We ran r2SCAN with HSE06 band edges on a V(Cu) center in Cu2InAlSe4 (copper indium aluminum selenide) (space group I-42m) and found that its acceptor level (0/−) above Ev is 0.08 eV and its acceptor level (0/−) below Ec is 1.10 eV.
We ran r2SCAN with HSE06 band edges on a V(O) center in Sr2Zn2O2SeS (space group P3m1) (Wyckoff 1c, x = 2/3, y = 1/3, z = 0.94) (remark: further charges may be stable) and found that its double donor level (2+/+) above Ev is 1.15 eV, its double donor level (2+/+) below Ec is 1.95 eV, its donor level (+/0) above Ev is 1.56 eV and its donor level (+/0) below Ec is 1.54 eV.
When a C(O) center in CaPdP2O7 (space group Imma) (crystallographic position 16j, x/a = 0.22, y/b = 0.14, z/c = 0.44) is calculated with r2SCAN with HSE06 band edges (remark: further charges may be stable), the acceptor level (0/−) above Ev is 1.57 eV and the acceptor level (0/−) below Ec is 0.81 eV.
We ran HSE06 on Sb on Te's site in ZnTe (space group F-43m) (remark: further charges may be stable) and found that its acceptor level (0/−) above Ev is 0.46 eV and its acceptor level (0/−) below Ec is 1.86 eV.